At the r²SCAN+rVV10 level, phenakite-type LiO₄PZn shows a mean refractive index change per unit pressure of 2.16 10⁻³ per GPa, a maximum stress-optic constant C of 5.56 per TPa, a maximum acousto-optical figure of merit n⁶p²/(ρv³) for longitudinal sound waves of 0.47 10⁻¹⁵ s³/kg and a maximum n⁷p²/(ρv) for Brillouin scattering of 28.0 10⁻⁹ m² s/kg.